| Formula | Space group | System | Method | Remark | Result |
|---|---|---|---|---|---|
| wurtzite AlN | P63mc | Ru on Al's site, charge +2, spin 1/2, about Cs symmetry, nucleus: Al with 4 N at 1.86 to 1.96 Å, 3.05 Å from the atom with the most spin, mean of 2 alike | PBEsol on HSE06 geometries | the isotropic part lacks core polarization | isotropic ²⁷Al hyperfine coupling a 4.95 MHz; axial ²⁷Al hyperfine coupling b (A∥ = a + 2b) 1.15 MHz |
| interstitial H near the interface of HfO2 on GaN(0001) | - | 2.5 Å into the GaN from interface 1, the Ga face, (0001), of GaN against HfO2, bonded to 1 N at charge +1, bonded to 3 Ga at charge -1 | HSE06 | one site in one model | net spin moment (charge state -1) 0.00 μB; length of the H atom's shortest bond, to Ga (charge state -1) 1.788 Å; intrinsic atomic orbital (IAO) charge of the H atom (charge state -1) -0.24 e |
| α-quartz silica | - | complex formed by B at the Si position and Zr at the Si position, charge 0, spin 1/2, about C1 symmetry, nucleus: Si with 4 O at 1.60 to 1.61 Å, 4.3 Å from the atom with the most spin | DD-PBE0 on HSE06 geometries | - | net spin on the atom (in its Voronoi cell) 0.000 electrons |
| a single Na adatom on W(110) | - | - | r²SCAN+rVV10 | this method missed its lab check on metal adatoms | adsorption energy from the free atom (negative if bound) -2.402 eV |
| Br adsorbed on clean Mo(100), coverage 10.1 nm⁻² | - | 0.79 nm² surface cell | r²SCAN+rVV10 | from a provisional projection; r2SCAN+rVV10's magnetism here may be an artefact | mean ICOHP of the intact back bonds to Mo before the modification (surface Mo bonded to 3 Br of the added atoms) -2.18 eV; mean ICOHP of the intact back bonds to Mo after the modification (surface Mo bonded to 3 Br of the added atoms) -1.62 eV |
| tetragonal strontium titanate | - | Ti vacancy, total magnetic moment 0 μB for q = -2 and 1 μB for q = -3, metastable configuration at q = -2 | HISS | one charge is never the lowest (negative U); depends on the cell's size; may include a distortion of the host itself | mass-weighted displacement ΔQ between the charge states (-2/-3) 5.54 amu^½ Å; largest displacement of an atom between the charge states (-2/-3) 1.04 Å |
| Y substituting for Zn at the 180° domain wall on (21-30) in wurtzite ZnO | - | IDB* structure, kink-kink separation 2.5 cells, kink-mediated wall motion using the existing kinks, defect charge state q = +1, areal density 1/(89 Å²) on the wall | PBEsol on r²SCAN+rVV10 geometries | not checked against measurements; uncorrected for its images' field, which can attract the wall | binding energy to the wall (positive if they attract) 0.130 eV; size of its energy difference between the two domains 0.000 eV |
| a shorted capacitor of polar (Pca21) Hf0.5Zr0.5O2 (001) between Ti-ended TiN(111) electrodes | - | 8 cation planes thick, ordered alloy, rock-salt TiN strained to fit the film, abrupt single-domain model, polarization counted from cubic fluorite, polarized from bottom to top, with one O moved from the film's outermost layer into the electrode at the top interface, one per 79 Å², neutral cell, planes counted from the interface that the polarization points away from | r²SCAN+rVV10 | not checked against measurements; an electrode reconstructed; the defect may be spread over several sites; the film became distorted at an interface | defect-induced band shift relative to the Fermi level in cation plane 7 0.35 eV; defect-induced band shift relative to the Fermi level in cation plane 8 0.15 eV |
| tetragonal (P42/nmc) ZrO2 with Sn on 6.25% of the cation sites | - | clamped to the polar phase's (001) plane at -2% biaxial strain, in its own lowest orientation, one quasi-random Zr30Sn2O64 cell | r²SCAN+rVV10 | this method missed its lab check | energy relative to the polar Pca21 film 19.9 meV per formula unit |
| gas-phase abstraction Rh(EtCp)(CO)2 + CH3 → Rh(cyclo[C(CHCH3)CHCHCHCH])(CO)2 + CH4 | - | - | ωB97M-V//ωB97X-D3(BJ) | this method missed its lab check on activation energies | activation enthalpy at 298 K (from separated reactants, doublet path) 37.2 kJ/mol |
| monoclinic HfO2(010) between Pt(111) electrodes | - | Hf atom (bonded to 5 O at 1.99 to 2.22 Å, 1 H at 2.31 Å and 1 Pt at 3.00 Å; bonded to the added H; 3.0 Å into the monoclinic HfO2(010) from the electrode's outer plane) at H on O's site (1.7 Å into the monoclinic HfO2(010) from the electrode's outer plane) in a stack | LAK ΔSCF on r²SCAN geometries | atoms' shifts narrowly missed their lab check; one small model of the interface; the frozen core made Hf's shifts 21% too large in test molecules | core-level Hf 4f binding-energy shift (relative to the same atom without the defect) 0.20 eV |
| W(CO)6 on the wurtzite ZnO (10-10) surface, bare | - | 0.75 intact molecules per nm² | ωB97M-V//r²SCAN+rVV10 | not checked against measurements | adsorption energy (negative if bound) -1.52 eV |
| gaseous RuH(iPr-amd)(CO)2⁺ | - | doublet, cation of: dicarbonyl(N,N'-diisopropylacetamidinato)hydridoruthenium | ωB97X-D3(BJ) | - | Hirshfeld spin population on the N,N'-diisopropylacetamidinato ligand 0.86; Hirshfeld spin population on each carbonyl ligand 0.01 |
| initially bare Si(111)-(2×2) adatom–rest-atom surface after adsorption of 7.8 HBr per nm² | - | removal of one surface atom as SiBr2(g), 1.53 nm² surface cell | rev-vdW-DF2//r²SCAN+rVV10 | not checked against measurements; a rebuilt layer, which a real surface needn't reach; an upper bound | removal energy (at the easiest site found, with any ligands taken from the surface) 1.26 eV |
| rutile TiO2 supercell (16 formula units) with 2 Sc and 1 W substituting for Ti atoms | - | energetically preferred among the configurations studied, no residual stress, space group No. 8 (Cm), a ≤ b (ideal rutile host axes), monodomain at 0 K with strain held fixed | r²SCAN+rVV10 with PBEsol's Born charges and ε∞ | this method missed its lab check; the rutile cell can't hold a distortion that may lower it; a very soft mode makes the permittivity uncertain along one axis; functionals disagree on how polar it is; the cell is polar, so this may be a frozen ferroelectric's response; undoped rutile TiO2 comes out much too soft | lowest principal static permittivity 222; middle principal static permittivity 337; highest principal static permittivity 750 |
| isolated Al adatom at the A-type step (square microfacet) of Ir(111) | - | - | RPBE | - | energy at the step's foot relative to the terrace -1.286 eV |
| subsurface phosphorus occupying an interstitial position in Si-terminated Mo3Si(110) | - | 1.5 phosphorus atoms per nm², in the most stable of the sites lying up to 2.15 Å under the surface | rev-vdW-DF2 | a host atom moved far off its site; metastable, as a structure with a displaced host atom lies lower | largest displacement of a host atom 1.47 Å; strain energy of the host lattice 3.87 eV |
| amorphous HfO2 on amorphous Al2O3 | - | O atom (bonded to 3 Hf at 2.08 to 2.27 Å; 2.4 Å from the defect's centre; 4.4 Å into the amorphous HfO2 from the interface) at an O vacancy (charge +2; 5.1 Å into the amorphous HfO2 from the interface) in a stack | HSE06 | one small model of the interface; includes a wider rearrangement of the stack | intrinsic-atomic-orbital (IAO) charge of O (ground state) -0.81 e |
| tungsten disilicide | I4/mmm | complex formed by an interstitial B atom and the W vacancy, in a hole beside the vacant site | r²SCAN + defect scattering theory | not checked against measurements; only the initial slope, as a whole at.% may add far less | residual resistivity in the dilute limit (averaged over directions) 363 μΩ cm per at.%; residual resistivity in the dilute limit (along a) 393 μΩ cm per at.%; residual resistivity in the dilute limit (along c) 303 μΩ cm per at.% |
| NiF2(110) | - | ligand transfer F* + AlCl(CH3)2 → Cl* + AlF(CH3)2, which hands Cl to a top Ni atom (originally bonded to 5 F), 1.20 nm² cell | RPBE//r²SCAN+rVV10 | not checked against measurements | energy of the most strongly bound state found (relative to the separated reactants) -1.53 eV |
| Al8SbAs7 | F-43m | O at the Sb position, atomically ordered alloy | DD-RSH-CAM | a charge may not be stable; this method missed its lab check | transition level above valence band (+1/0) 1.15 eV; transition level below conduction band (+1/0) 0.63 eV; transition level above valence band (0/-1) 1.30 eV; transition level below conduction band (0/-1) 0.48 eV |
| 4H-silicon carbide | P6_3mc | complex formed by Sc at the Si position and vanadium at the Si position, 4H polytype, charge 0, on the Si site with 4 C at 1.88 to 1.89 Å and the Si site with 4 C at 1.89 to 1.90 Å, atom: Sc with 4 C at 2.10 to 2.15 Å, part of the defect | HSE06 ΔSCF on r²SCAN geometries | such values missed their lab check, which had only other elements | core-level Sc 2p binding-energy shift (relative to Sc on Si's site at charge -1) 0.67 eV |
| diamond-cubic germanium | - | complex formed by a substitutional Al dopant and a substitutional N dopant, total magnetization (μB): 0 for q = 0, 1 for q = -1 | HISS | one charge is never the lowest (negative U); this method missed its lab check | transition level above valence band (0/-1) 0.64 eV; transition level below conduction band (0/-1) 0.42 eV |
| 5-cation-layer CeO2(111) slab (fluorite, Fm-3m) in vacuum | - | 5 HF(ads) per side per cell, cell area 51 Å² | one-shot HSE06 on r²SCAN+rVV10 orbitals and geometries | not checked against measurements; some molecules are loosely bound and turn easily; sensitive to the arrangement of H | change in ionisation energy from the bare film (from the bulk band edge, mean of both faces) 1.38 eV |